{"formula": "K5Co2F12", "sg": "P-1, no. 2", "xc": "r2SCAN+U", "formation energy per atom [eV atom⁻¹]": -2.62}
{"formula": "Cd2ReO4", "sg": "Imm2, no. 44", "xc": "r2SCAN", "magnetic moment [μ_B/atom]": 0.00}